Computed values

fluorinated β-Ga2O3(010) with 11.6 F/nm², ligand transfer F* + AlCl3 → Cl* + AlFCl2, which hands Cl to a top Ga atom (originally bonded to 3 F and 2 O), 1.37 nm² cell / r2SCAN+rVV10 (remark: this method missed its lab check on barriers; a higher saddle may lie on the way; the surface is metastable, as it has a lower form) / activation energy from the adsorbed state: 0.70 eV / ΔE_TS (relative to the separated reactants): -1.86 eV / E_TS − E_products(ads): 0.85 eV / E_a,overall (largest rise from any state to a later one, incl. desorption): 2.09 eV
otherwise H-passivated Si(110) surface, reaction SiH2(g) → SiH2* (addition to dangling bonds; the Si atom bridges the two sites) at two bonded surface atoms (bare Si and bare Si), 1.25 nm² cell / r2SCAN+rVV10 (remark: this method missed its lab check on barriers; no saddle was found) / E_a from the start of the path: 0.00 eV
(010)-oriented YF3 surface, ligand transfer F* + SiHCl(CH3)2 → Cl* + SiHF(CH3)2, which hands Cl to a top Y atom (originally bonded to 8 F), 1.66 nm² cell / rev-vdW-DF2//r2SCAN+rVV10 (remark: r2SCAN+rVV10 missed its lab check on barriers) / activation energy from the adsorbed state: 0.77 eV / ΔE_TS (relative to the separated reactants): 0.28 eV / E_TS − E_products(ads): 1.08 eV / E_a,overall (largest rise from any state to a later one, incl. desorption): 0.77 eV
F-terminated α-quartz SiO2(0001) (9.7 F/nm²), etch step (*O)2SiF2 + CH3F(g) → (*O)SiF3 + *OCH3 (CH3F breaking the Si-O back bond), 1.44 nm² cell / rev-vdW-DF2//r2SCAN+rVV10 (remark: r2SCAN+rVV10 missed its lab check on barriers) / activation energy from the adsorbed state: 2.64 eV / ΔE_TS vs. isolated reactants: 2.46 eV / ΔE‡_rev: 1.95 eV / effective activation energy E_a,eff (greatest rise from any state to any later state): 2.64 eV
Ru (0001), bare, reaction Hthd → thd* + H* (by O-H scission; Hthd = 2,2,6,6-tetramethyl-3,5-heptanedione (enol)), 1.57 nm² cell / RPBE//r2SCAN+rVV10 (remark: r2SCAN+rVV10 missed its lab check on barriers) / activation barrier from the adsorbed state: 0.72 eV / saddle-point energy relative to the isolated reactants: 1.89 eV
bare TiSi2(001) in the C54 phase, reaction Mo(NMe2)4 → C8H23MoN4* + H* (by C-H scission; Mo(NMe2)4 = tetrakis(dimethylamido)molybdenum), 1.57 nm² cell / r2SCAN+rVV10 (remark: this method missed its lab check on barriers; other bonds change too; the slab has a lower form) / activation barrier from the adsorbed state: 0.75 eV / saddle-point energy relative to the isolated reactants: -3.79 eV
Al2SiO5 glass, reaction Al-O + H2O → Al-OH + H-O of one molecule with one Al-O bond, at one 1.81 Å bond picked as typical, with the attacked Al bonded to 4 O, and the leaving O to 3 Al at angles of 110° and 115° to the bond / r2SCAN on r2SCAN+rVV10 geometries (remark: barely checked against measurements; a learned potential made the glass; other bonds change too; probably about 0.2 eV too low, to judge by coupled cluster on molecules; the search is unsure in glasses with a metal; includes the molecule's move from another atom, where it may react more easily; the attacked bond doesn't fully break) / activation barrier ΔE‡ referenced to the molecule's most stable precursor state at the bond: 2.15 eV
Nb(110) with 0.8 Cl per nm² on its terrace, etch step *Nb + *Cl → NbCl(g) (the Nb is an adatom, and takes Cl from the terrace), 1.23 nm² cell / r2SCAN+rVV10 (remark: not checked against measurements; the saddle may be that of another motion) / forward activation energy: 0.45 eV / activation energy of the reverse reaction, measured from an intermediate: 0.25 eV